Calculated properties

[r2SCAN] SrNi2P [R-3m]: ΔEf = -0.62 eV per atom
[r2SCAN] Sc12Ni6Bi [Im-3]: unscreened Drude plasma frequency ħω_p = 1.73 eV, lowest plasmon frequency = 13.58 eV, solar absorptance αs (opaque) = 45 %, T_lum (film thickness 10 nm) = 23 %, interband ε2 averaged over 800–2500 nm = 36
[r2SCAN] NiMn₂Se₄ [Fd-3m]: closest Ni–Se contact distance = 2.33 Å, closest Mn–Se contact distance = 2.55 Å
[r2SCAN] V₃WCr [C2/m]: ωp = 6.03 eV, root-mean-square Fermi velocity = 4.24 ×10⁵ m/s, ρλ = 6.26 ×10⁻¹⁶ Ω m², lowest plasma frequency ωp = 5.06 eV, ωp,max = 6.56 eV, product of bulk resistivity and mean free path (ρ0λ) along the optimal axis = 5.12 ×10⁻¹⁶ Ω m²
[r²SCAN+U] Mg₃₀ZnMnO₃₂ [P4/mmm]: μ_Mn = 4.19 μ_B
[r²SCAN+U] Ce₃O₄Br [Cmcm]: E_above_hull = 0.0 meV atom⁻¹, crystallographic density Dx = 5.80 g/cm^3
[r²SCAN+rVV10] C₁₀H₁₆Br₃HgN [P-1]: atomic volume = 11.4 Å³/atom
[r²SCAN+U+rVV10] RbCaFe₂Br₈ [P-1]: closest Fe–Br contact distance = 2.31 Å, closest Ca–Br contact distance = 2.81 Å, closest Rb–Br contact distance = 3.50 Å
[r²SCAN shifted to the HSE06 gap] RbPO2F2 [Pnma]: E_onset (direct absorption, α = 1/μm) = 8.01 eV, theoretical absorption threshold measured from the band-gap energy = 0.71 eV, E_onset (direct absorption, α = 10/μm) = 9.32 eV, absorption coefficient at 589 nm from direct transitions = 0.00 per μm, ideal PCE at 0.5 μm absorber thickness (direct transitions only) = 0.0 %
[r2SCAN] TlOsF₆ [R-3m]: theoretical bandgap = 2.09 eV
[r²SCAN+U] TiNb₂O₆ [C2]: closest Nb–O contact distance = 1.90 Å, closest Ti–O contact distance = 1.95 Å
[r2SCAN] Mn₈Ga₄CN₃ [P-3m1]: ΔEf = -0.34 eV per atom